Calculations on p-type transport in Bi₂Ba₃O₈ in R3̄m with HSE06+SOC yield a highest power factor normalised by the relaxation time at room temperature with a Seebeck coefficient of magnitude no less than 100 microvolts per K of 7.1 ×10¹⁰ W/(m K² s).